First-principles data

Q: What does HSE06+D3(BJ)//r²SCAN+rVV10 give for a 6-atom Sn cluster on single-layer hexagonal BN (putative global minimum, unreacted with the surface) (remark: the same calculation in r2SCAN+rVV10 missed its lab check)?
A: The binding energy per atom against isolated adatoms (positive if bound) is 2.19 eV, the binding energy per atom against free atoms (positive if bound) is 2.78 eV and the energy to split into adsorbed clusters of 4 and 2 atoms is 3.57 eV.

Task: estimate the r²SCAN+rVV10 result for the etch step (*C)SiF3 + HF(g) → *CH + SiF4(g) (HF breaking the last Si-C back bond; once the site has reacted with 2 HF) on (0001) face of 4H-SiC with one hydrogen atom bonded to every surface silicon atom (periodic slab with a lateral area of 0.98 nm²) (remark: on the hexagonally stacked one of this polytype's two terraces).
Answer: highest occupied level of the slab (before the step, relative to vacuum) -6.46 eV and lowest unoccupied level of the slab (before the step, relative to vacuum) -3.65 eV

Q: What does rev-vdW-DF2 give for the reaction Ni(EtCp)2* → Ni(cyclo[C(CHCH3)CHCHCHCH])(EtCp)* + H* on Al/Ni-terminated NiAl(110) precovered with 11.0 H per nm² (simulation cell of 1.64 nm² in the surface plane)?
A: The C-H distance in the transition state (breaking bond) is 1.74 Å, the magnitude of the transition state's imaginary frequency (rigid slab) is 650 cm-1, the net Bader charge on the adsorbate in the transition state is -0.08 e and the zero-point correction to the forward barrier is -0.19 eV.

Q: What does r2SCAN meta-GGA give for F at the Cu(111)/Ti(0001) coincidence interface (solute coverage 1 atom per 0.66 nm², 4:3 coincidence cell, 30° rotation, Ti strained -0.6% and -0.6%) (remark: this method missed its lab check; an idealized interface, with no sites tried inside the Ti; the conductor would break within itself first)?
A: The Rice-Wang change in the work of separation per solute atom (negative if embrittling) (solute on the Ti fracture surface) is -2.52 eV and the change in the work of separation per area (solute on the Ti fracture surface) is -0.61 J/m².